Calculated properties

PBE predicts that NiAs-type MoN in P63/mmc (-2.25% biaxial strain in the (11-20) plane, other dimensions held) has an average nearest-neighbor distance of 2.142 Å, a smallest first-neighbour distance of molybdenum of 2.142 Å and a longest Mo–neighbour distance in the first coordination sphere of 2.146 Å.